DFT results

We ran GFN1-xTB (tight binding) on ordered In₀.₈₇₅Al₀.₁₂₅N [Pm] and found that its shear modulus (Hill average) is 30.21 GPa, its Young's modulus (Hill average) is 80.35 GPa, its Poisson's ratio (Hill average) is 0.330, its Vickers hardness (empirical estimate) is 4.561 GPa, its longitudinal speed of sound in a polycrystal is 4.510 km/s and its transverse speed of sound in a polycrystal is 2.272 km/s.
When beta-Ti₃Au ((001)-plane biaxial strain: -1%) is calculated with DFT (r2SCAN), the density is 8.709 g/cm³, the mean distance to the nearest neighbour is 2.599 Å, the shortest distance from Ti to its first shell of neighbours is 2.509 Å, the longest distance from Ti to its first shell of neighbours is 3.122 Å and the strain normal to the (001) plane is 0.664 %.
When Sr₄ZrTi₃O₁₂ [Pmmm] ((010)-plane biaxial strain: +0.5%) is calculated with DFT-PBEsol, the theoretical smallest direct gap is 2.073 eV.
We ran DFT-PBE on Cu₂InGaSe₄ [I-4] ((110)-plane biaxial strain: +1.5%) and found that its energy relative to the unstrained cell is 3.283 meV/atom and its mean in-plane stress, positive in tension is 1.522 GPa.
We ran rev-vdW-DF2 on MgGeO2 [C2/m] (at 5 GPa) (remark: doubtful: the k-points may have missed a band edge, or a crossing of bands) and found that its electron effective mass is 0.54 m_e.
When Lu2S3 [R-3c] (-1% uniaxial strain along [11-20]) is calculated with DFT-PBEsol (remark: doubtful), the electron effective mass is 0.84 m_e.
We ran DFT-PBE on ordered NiGe₀.₅Si₀.₅ [Pmm2] (ε_[100] = +2%, uniaxial) and found that its density of states within about 0.2 eV of the Fermi level is 0.323 states/eV per atom, its mean Fermi velocity is 5.753 10⁵ m/s, its energy relative to the unstrained cell is 0.007 meV/atom and its uniaxial stress, positive in tension is 0.011 GPa.
We ran MACE-MPA-0 (machine-learned potential) on Ca2ZrTiO6 [Fm-3m] and found that its volume is 13 Å³/atom.
When zinc-blende CdTe [F-43m] ((111)-plane biaxial strain: +2%) is calculated with DFT (r2SCAN), the energy relative to the unstrained cell is 5.745 meV/atom and the mean in-plane stress, positive in tension is 1.387 GPa.
We ran DFT-PBE on Ti₂CuNiAl₈ [P4/mmm] and found that its magnetic moment is 0.1 μB/atom.
We ran DFT-PBEsol on AgNi [P4/mmm] (ε_[001] = +1.2%, uniaxial) and found that its lattice constant a is 2.682 Å, its lattice constant c is 3.746 Å, its density is 10.26 g/cm³, its mean distance to the nearest neighbour is 2.665 Å, its shortest distance from Ni to its first shell of neighbours is 2.665 Å and its longest distance from Ni to its first shell of neighbours is 2.682 Å.
We ran PET-OMat-S (machine-learned potential) on Cu2Co2AsSb [P4mm] (remark: without LO-TO splitting) and found that its highest zone-center phonon is 257 cm-1.